First-principles data

formula; symmetry; theory; result
BaMo4Sb2O16; #15; HSE06; theoretical minimum direct band gap 3.52 eV
CaFe5As3; #11; r2SCAN; theoretical bandgap energy 0.00 eV